Computed values

α-AlF3(01-12) plus one AlF3 unit, reaction Al* + 3 F* + Hacnac(g) → AlF2(acnac)(g) + HF(g) (acnac = 4-iminopent-2-en-2-olate) at the added Al atom (originally bonded to 5 F), 1.92 nm^2 surface supercell by r2SCAN+rVV10 (remark: this method missed its lab check on which materials etch) => total reaction energy per atom removed 2.43 eV
SnF4 (001), reaction Sn* + 4 F* + 2 HI(g) → Sn vacancy + SnF2I2(g) + 2 HF(g) at a top Sn atom (originally bonded to 6 F), 1.65 nm^2 surface supercell by RPBE//r2SCAN+rVV10 (remark: r2SCAN+rVV10 missed its lab check on which materials etch) => total reaction energy per atom removed 0.12 eV
surface-fluorinated monoclinic ZrO2(-111) (F coverage: 18.0 atoms/nm²), reaction Zr* + 4 F* + 2 H2(g) → Zr vacancy + ZrH2F2(g) + 2 HF(g) at a top Zr atom (originally bonded to 6 F; already out on the surface, 6.4 Å from its lattice site), for a reconstructed variant of the surface, lateral cell area 1.33 nm² by HSE06-D3(BJ)//r2SCAN+rVV10 (remark: r2SCAN+rVV10 missed its lab check on which materials etch; the surface has many rebuilt forms, and lower ones may exist; the surface is metastable, as it has a lower form) => total reaction energy per atom removed 6.71 eV